With r²SCAN, we obtain for an O vacancy with added H near the interface of SiO2 on the polar faces of 4H-SiC (5.0 Å into the amorphous SiO2 from interface 1, the Si face, (0001), of 4H-SiC against SiO2) (remark: one site in one model; shallow levels aren't counted) a stable charge with the Fermi level at the VBM of 4H-SiC of 1 e and a stable charge with the Fermi level at the CBM of 4H-SiC of 0.00 e.

With HSE06 ΔSCF on r²SCAN+rVV10 geometries, we obtain for an N atom (in F4H3N2W; bonded to 2 H, N and W) of the adsorbed product of the step O-WF5* + N2H4 → O-WF4(NHNH2)* + HF (earlier: WF6 binds at O-H and loses F as HF) on α-cristobalite SiO2(101) with 4.9 Q³ silanols/nm² (adsorption density 0.61 nm⁻²) (remark: not checked against measurements; the product may have lower forms) a core-level N 1s binding-energy shift (relative to N bonded to 2 H and N in gaseous N2H4) of 1.82 eV.

Calculations on gaseous Ni(EtCp)(OH) (name: (ethylcyclopentadienyl)(hydroxo)nickel) with binary-encounter-Bethe (BEB) theory on G0W0 levels//ωB97X-D3(BJ) (remark: not checked against measurements) yield a total electron-impact ionization cross section at 70 eV of 22.1 Å², a total electron-impact ionization cross section at 100 eV of 22.2 Å², a total electron-impact ionization cross section at 200 eV of 18.7 Å², a total electron-impact ionization cross section at 500 eV of 11.6 Å² and a total electron-impact ionization cross section at 1000 eV of 7.25 Å².

Calculations on He bound to the C vacancy in TiC (No. 225) (He surrounded by 6 Ti and 12 C, including the cost of creating the vacancy, relative to gas-phase He and pure elemental C) with RPBE on rescaled r²SCAN geometries (remark: not checked against measurements) yield a solution energy (without zero-point energy) of 2.56 eV and a solution energy (with zero-point energy from r2SCAN) of 2.62 eV.

With harmonic transition-state theory on rev-vdW-DF2, we obtain for Cl loss from SiHCl3* to give SiHCl2* and Cl* on the Si-terminated (111) facet of C54-type TiSi2 already carrying 8.8 Si adatoms per nm² (1.36 nm² surface supercell) (remark: this method missed its lab check on clean surfaces' barriers) a log10 of the forward rate constant in s⁻¹ (200 °C) of 3.6, a log10 of the forward rate constant in s⁻¹ (300 °C) of 5.1, a log10 of the forward rate constant in s⁻¹ (400 °C) of 6.2, a log10 of the backward rate constant in s⁻¹ (300 °C, per site at unit coverages) of 1.1 and a log10 of the reaction probability per collision from the gas (300 °C) of -7.8.

With PBEsol on rescaled r²SCAN geometries, we obtain for interstitial N (N_i) diffusion in HfB2 (No. 191) (remark: not checked against measurements; a lower path may have been missed) a migration barrier for diffusion in three dimensions (without zero-point energy) of 1.33 eV and a migration barrier for diffusion in three dimensions (with zero-point energy from r2SCAN) of 1.31 eV.

Calculations on Fe_Pb in Pb2ZrTiO6 (No. 160) (3a site, CN = 9 (O), d_avg = 2.77 Å) with r²SCAN with HSE06 band edges (remark: a lower state may be missing; such peaks were too low in GaN; this method missed its lab check on levels) yield an emission peak if radiative (hole capture at charge 0) of 0.80 eV.

With PBE0-D3(BJ)//ωB97X-D3(BJ), we obtain for gaseous CoCp(PF3) (name: (cyclopentadienyl)(trifluorophosphine)cobalt) (remark: not checked against measurements) a vertical ionization energy of 7.51 eV, a vertical electron affinity of 0.41 eV, an adiabatic electron affinity of 1.03 eV and an anion vertical detachment energy of 1.83 eV.

With r²SCAN, we obtain for a Zn atom (bonded to 4 O; 2.60 Å from the defect) at an O vacancy holding two H (charge 0; as two H on metals; the missing O was bonded to 1 In and 3 Zn; nearest metals Zn at 1.8 Å, In at 1.8 Å, Zn at 2.2 Å, Zn at 2.7 Å and In at 3.2 Å) in indium zinc oxide (amorphous, 1 In per 2 Zn) (remark: not checked against measurements; a learned potential made the glass; with the core hole its sign may differ) an initial-state Zn 1s binding-energy shift (relative to its element's mean in the defect-free film) of 0.02 eV and an initial-state Zn 1s binding-energy shift (relative to the same atom without the defect) of -0.13 eV.

Calculations on an O atom (bonded to 2 Ga and 1 Zn; 2.95 Å from the defect) at interstitial H (charge -1; as H on metal; nearest metals Ga at 1.6 Å, Zn at 2.0 Å, Ga at 3.1 Å, Zn at 3.1 Å and Zn at 3.2 Å) in gallium zinc oxide (amorphous, 5 Ga per 1 Zn) with LAK on r²SCAN geometries (remark: such values missed their lab check; a learned potential made the glass; usually not the lowest form at this charge; includes a lasting rearrangement of the glass) yield a quadrupole coupling C_Q of ¹⁷O of 4.05 MHz.

Calculations on an O atom (neighbours Ga at 1.88 Å (which has 3 O), Zn at 1.95 Å (5 O), Zn at 2.06 Å (4 O), In at 2.18 Å (6 O); 2.83 Å from the defect) at an O vacancy (charge +1; the missing O was bonded to 3 Ga; nearest metals Ga at 1.8 Å, Ga at 1.9 Å, Ga at 2.2 Å, Zn at 2.8 Å and Ga at 3.5 Å) in amorphous In-Ga-Zn oxide (In:Ga:Zn = 1:2:1) with r²SCAN (remark: a learned potential made the glass; this form is never the stable one in HSE06) yield a net s spin on the atom (in its PAW sphere) of 0.007 electrons and a net p spin on the atom (in its PAW sphere) of 0.050 electrons.

Calculations on Rh_i in α-Al2O3 (No. 167) (charge 0, spin 1/2, about C1 symmetry, nucleus: O with 4 Al at 1.89 to 2.01 Å and 1 Rh at 2.41 Å, 2.41 Å from the atom with the most spin) with DD-PBE0 on HSE06 geometries yield an isotropic ¹⁷O hyperfine coupling a of -43.4 MHz, an axial ¹⁷O hyperfine coupling b (A∥ = a + 2b) of -7.36 MHz and a net spin on the atom (in its Voronoi cell) of 0.046 electrons.

Calculations on a surface Ga atom (bonded to 5 O, and to Cl of the adsorbate; 1.8 Å below the adsorbate-free surface's top heavy atom) beside the adsorbed product of the step O-H* + AlCl3 → O-AlCl2* + HCl on hydroxylated β-Ga2O3(010) surface with 5.8 terminal and 5.8 bridging OH groups per nm² (adsorption density 0.73 nm⁻²) with HSE06 ΔSCF on r²SCAN+rVV10 geometries (remark: its lab check passed, but had no case like this; the product may have lower forms) yield a core-level Ga 2p3/2 binding-energy shift (relative to the substrate's own line) of 0.07 eV.

With r²SCAN, we obtain for an O atom (bonded to 3 In and 1 Ga; 2.49 Å from the defect) at an O vacancy (charge +2; the missing O was bonded to 2 In and 1 Ga; nearest metals Ga at 2.0 Å, In at 2.2 Å, In at 2.6 Å, In at 3.0 Å and Ga at 3.4 Å) in indium gallium oxide (amorphous, 2 In per 1 Ga) (remark: such values missed their lab check; a learned potential made the glass) a quadrupole coupling C_Q of ¹⁷O of 2.78 MHz and a field-gradient asymmetry η of 0.72.

Calculations on Si2H6* → SiH3SiH2* + H* on the Ni-terminated (100) surface of δ-Ni2Si (b < a < c setting) with 5.7 CO/nm² preadsorbed (1.05 nm² surface supercell) with harmonic transition-state theory on RPBE//rev-vdW-DF2 (remark: the layer rearranges into a higher form than its reference, and a lower one may exist) yield a log10 of the backward rate constant in s⁻¹ (300 °C, per site at unit coverages) of 8.6.

With PBEsol + transition-state theory with r²SCAN vibrations, we obtain for Al3Hf (No. 139) (tetragonal D0_22, Al excess of 0.2 at.%) (remark: the same calculation in r2SCAN missed its lab check on diffusion in compounds; a lower path may exist) a Arrhenius activation energy at 300 °C of the net-transport (not tracer) diffusivity of Hf (along c) of 4.71 eV, a log10 of the net-transport (not tracer) diffusivity of Hf in cm²/s at 100 °C (along c) of -65.4, a log10 of the net-transport (not tracer) diffusivity of Hf in cm²/s at 300 °C (along c) of -43.2 and a log10 of the net-transport (not tracer) diffusivity of Hf in cm²/s at 400 °C (along c) of -37.1.

With rev-vdW-DF2, we obtain for the formation of COOH* and H* from HCOOH* on the Rh(211) slab with Cp preadsorbed at a surface density of 1.7 nm⁻² (1.78 nm² surface supercell) (remark: the barrier may be too high, as the path starts above the reactants' lowest state; the layer rearranges into a higher form than its reference, and a lower one may exist; the search may have missed a lower arrangement of the layer; the saddle is mainly another motion than the bond's breaking) a C-H distance in the transition state (breaking bond) of 1.13 Å, a magnitude of the transition state's imaginary frequency (rigid slab) of 37 cm-1, a net Bader charge on the adsorbate in the transition state of -0.31 e and a zero-point correction to the forward barrier of -0.03 eV.

Calculations on a polar Pca2_1 ZrO2(001) slab between the (110) faces of two molybdenum electrodes shorted together (8 cation planes thick, bcc Mo strained to fit the film, abrupt single-domain model, polarization counted from cubic fluorite, with 1/2 O added for each outermost cation at its top interface, polarized toward the top interface, planes counted from the interface that the polarization points away from) with r²SCAN+rVV10 (remark: not checked against measurements) yield a mean cation Bader charge in cation plane 7 of 2.68 e and a mean cation Bader charge in cation plane 8 of 2.46 e.

Calculations on the splitting of surface-bound SiH2I2 into surface-bound SiH2I and I on the Co/Si-terminated (100) face of CoSi already carrying 4.3 PF3 adsorbates per square nanometer (1.17 nm² surface supercell) with harmonic transition-state theory on r²SCAN+rVV10//rev-vdW-DF2 (remark: the same calculation in rev-vdW-DF2 missed its lab check on clean surfaces' barriers; only an estimate, as no saddle converged; the slab's lower magnetic state isn't used) yield a log10 of the forward rate constant in s⁻¹ (200 °C) of 0.9, a log10 of the forward rate constant in s⁻¹ (300 °C) of 2.8, a log10 of the forward rate constant in s⁻¹ (400 °C) of 4.1, a log10 of the backward rate constant in s⁻¹ (300 °C, per site at unit coverages) of -4.3 and a log10 of the reaction probability per collision from the gas (300 °C, if the layer doesn't block it) of -5.6.

Calculations on CH3CH2I* → CH2CH2I* + H* on Mo(110) precovered with 10.7 CO/nm² (1.12 nm² surface supercell) with harmonic transition-state theory on RPBE//rev-vdW-DF2 (remark: the barrier may be too high, as the path starts above the reactants' lowest state; further bonds break past the saddle; the reactant is unbound in this method, so this means little) yield a log10 of the forward rate constant in s⁻¹ (200 °C) of -7.1, a log10 of the forward rate constant in s⁻¹ (300 °C) of -3.9 and a log10 of the forward rate constant in s⁻¹ (400 °C) of -1.6.

With r²SCAN+rVV10, we obtain for a free-standing ZrO2 slab (parent phase: tetragonal P42/nmc, orientation: (101), cation layers: 6) (3.6 × 3.6 × 5.2 Å cell setting, bare surfaces, 1 Zr replaced by Zn in the topmost cation layer and 1 O removed from the slab per 45 Å² cell) (remark: not checked against measurements; the doped film is only metastable) a mean effective coordination number of Zn of 3.5, a mean bond length of Zn of 1.981 Å, a mean Bader charge of Zn of 1.33 e, a shortest distance from Zn to O vacancy of 2.33 Å and a mean change in the bond vectors far from the dopants of 0.02 Å.

With HSE06 on r²SCAN geometries, we obtain for an O atom (bonded to 1 In and 3 Zn; 3.27 Å from the defect) at interstitial H (charge +1; as a hydroxyl; nearest metals Zn at 2.3 Å, Zn at 2.4 Å, In at 2.7 Å, Zn at 2.9 Å and Zn at 3.2 Å) in amorphous In-Zn oxide (In:Zn = 1:3) (remark: such values missed their lab check; a learned potential made the glass; includes a lasting rearrangement of the glass) a quadrupole coupling C_Q of ¹⁷O of -3.08 MHz.

With PBE0-D3(BJ)/SMD//B3LYP-D4, we obtain for the aqueous cleavage of the Si-O bond of SiF-O at a corner of the cube Si8O12, whose other corners bear H (a cluster model of SiO2) by HF with H3O⁺ (extra explicit H2O: 3, etchant: 1 mol/L, preassociated, mechanism: associative) (remark: this method missed its lab check; the change with temperature is unreliable) a log10 of the Eyring rate per bond in s⁻¹ (80 °C, 1 mol/L of preassociated etchant) of -0.9.

With LAK on r²SCAN geometries, we obtain for an In atom (neighbours O at 2.07, 2.11, 2.12 and 2.29 Å; H at 2.40 Å; nearest metal Zn at 2.90 Å; 1.94 Å from the defect) at an O vacancy with one H 3.5 Å away (charge 0; as H on metal; the missing O was bonded to 2 In, 1 Ga and 1 Zn; the metals nearest to the vacant site are Zn at 1.9 Å, In at 1.9 Å, Zn at 2.7 Å, In at 2.7 Å and In at 3.5 Å) in amorphous In-Ga-Zn oxide (In:Ga:Zn = 4:1:1) (remark: not checked against measurements; a learned potential made the glass; it may ionize in a larger cell; the isotropic part lacks core polarization; this form is never the stable one in HSE06) an isotropic ¹¹⁵In hyperfine coupling of 1493 MHz, a principal ¹¹⁵In hyperfine value (smallest in size) of 1434 MHz, a principal ¹¹⁵In hyperfine value (middle in size) of 1437 MHz and a principal ¹¹⁵In hyperfine value (largest in size) of 1608 MHz.

With optB88-vdW//rev-vdW-DF2, we obtain for adsorbed SiH3SiH2 on tetragonal WSi2(112) (Si termination, 8.0 Cl/nm² preadsorbed) (1.24 nm² surface supercell) (remark: the same calculation in rev-vdW-DF2 missed its lab check on clean surfaces; the surface itself rearranges; the layer rearranges into a higher form than its reference, and a lower one may exist; the layer has a lower arrangement that the search missed; may include a further rebuilding of the surface) a formation energy (against SiH4(g) and H2(g)) of 0.17 eV and a change in adsorption energy from the clean surface (positive if weaker) of 1.15 eV.

Calculations on a Ga atom (bonded to 4 O; 3.70 Å from the defect) at interstitial H (charge -1; as H on metal; nearest metals Zn at 1.6 Å, Ga at 1.9 Å, Ga at 2.9 Å, Ga at 2.9 Å and Ga at 3.0 Å) in gallium zinc oxide (amorphous, 2 Ga per 1 Zn) with LAK on r²SCAN geometries (remark: such values missed their lab check; a learned potential made the glass; usually not the lowest form at this charge) yield a quadrupole coupling C_Q of ⁷¹Ga of 14.0 MHz.

Calculations on the reaction AsCl3(g) → AsCl2* + Cl* (dissociative adsorption) at the two atoms of one dimer (bare Ge and bare Ge) on H/Ge(001)-(2×1), H-covered everywhere but the reaction site (surface cell area 2.56 nm²) with r²SCAN+rVV10 (remark: not checked against measurements) yield an adsorption energy before reaction (negative if bound) of -0.65 eV and a reaction energy (from the separated reactants to the product) of -2.50 eV.

Calculations on gaseous Mo(MeCp)(CO) (name: carbonyl(methylcyclopentadienyl)molybdenum) with G0W0@ωB97X-D3(BJ)//ωB97X-D3(BJ) (remark: not checked against measurements; a ground state's spin is unsure) yield a binding energy of occupied level 1 (counted from the highest, with levels of like energy grouped) of 6.5 eV, a binding energy of occupied level 2 (counted from the highest, with levels of like energy grouped) of 6.6 eV, a binding energy of occupied level 3 (counted from the highest, with levels of like energy grouped) of 6.9 eV, a binding energy of occupied level 4 (counted from the highest, with levels of like energy grouped) of 7.1 eV, a binding energy of occupied level 5 (counted from the highest, with levels of like energy grouped) of 9.2 eV and a binding energy of occupied level 6 (counted from the highest, with levels of like energy grouped) of 9.6 eV.

With DD-PBE0 on HSE06 geometries, we obtain for V_Ga-O_P in GaP (charge -1, spin 1/2, about C1 symmetry, nucleus: P with 4 Ga at 2.36 to 2.41 Å, 7.44 Å from the atom with the most spin) a net spin on the atom (in its Voronoi cell) of 0.034 electrons.

With LDA, we obtain for a perovskite SrTiO3/CaTiO3 (110) superlattice (3 and 1 cation planes in turn, stress-free, space group Pnc2, pseudocubic axes a ≤ b, single domain at 0 K and fixed strain) (remark: the same calculation in r2SCAN+rVV10 missed its lab check; the cell is polar, so this may be a frozen ferroelectric's response; omits the quantum motion that keeps real SrTiO3 non-polar) a permittivity between fields of ±1 MV/cm (normal to the layers) of 185, a polarization induced by 1 MV/cm (normal to the layers) of 16.31 μC/cm² and an energy density stored at 1 MV/cm (normal to the layers) of 6.80 J/cm³.

With r²SCAN, we obtain for MgZnO2 (Pmc21) with 12.5% of the Mg sites occupied by W (2.6×10²¹ cm⁻³) (ordered alloy, periodic dopants in charge state q = 0, undoped lattice parameters from r2SCAN, w/o SOC) (remark: not checked against measurements; the host is distorted throughout the cell) a computed mean energy of the majority-spin W d level in the gap (above the valence band edge) of 2.43 eV, a computed bottom of the majority-spin W d level in the gap (above the valence band edge) of 2.32 eV, a computed top of the majority-spin W d level in the gap (above the valence band edge) of 2.59 eV, a filling of the majority-spin W d level in the gap of 100 % and a share on W of the majority-spin W d level in the gap of 68 %.

With optB88-vdW//rev-vdW-DF2, we obtain for the reaction SiBr2Cl2* → SiBr2Cl* + Cl* on Sc/Si-terminated ScSi(010) (axes c < a < b) (remark: the same calculation in rev-vdW-DF2 missed its lab check; it probably has a faster way to split; only an estimate, as no saddle converged; a reactant or product has no intact minimum) an energy of the transition state relative to the gas-phase reactant of -0.62 eV.